[HSE06+D3(BJ)] germanium phosphide (GeP), Si_{Ge} (site 3 of 3) in a sheet, 1/18 substitution: ionization energy = 6.02 eV
[PBE] A-type lanthanum oxide(0001) surface, 6.0 Å thin film: ionization energy = 5.53 eV
[PBE] Rb2PdC2 (space group P-3m1), (11-20) surface, 10.7 Å film: ionization energy = 1.98 eV
[PBE] InGaAsSb (space group Pmm2), (100) surface, 19.7 Å film: ionization energy = 4.55 eV
[HSE06@PBE] ordered In0.75Al0.25P(11-20) surface (space group P3m1, trigonal), 8.1 Å thin film: ionization energy = 5.89 eV
[LDA] ordered SnS1.8Se0.2 (space group Cm, monoclinic), nanosheet, layer number N = 1 (remark: doubtful): ionization energy = 6.47 eV
[HSE06@PBE] Bi2STe2, nanosheet: ionization energy = 5.78 eV
[RPBE] ordered Sn0.5Si0.5O2(110) surface (space group C2221, orthorhombic), 5.1 Å thin film: ionization energy = 8.09 eV
[PBE] PbF2 (space group Fm-3m), (111) surface, 6.9 Å film: ionization energy = 6.58 eV
[PBE+D3(BJ)] CsKSnCl6(110) surface (space group F-43m, cubic), 7.4 Å thin film: ionization energy = 7.24 eV
[HSE06@PBE] ordered Cd0.5Hg0.5S(11-20) surface (space group R3m, rhombohedral), 8.3 Å thin film: ionization energy = 6.37 eV
[PBEsol] alpha-quartz germanium dioxide(0001) surface, 5.7 Å thin film: ionization energy = 8.15 eV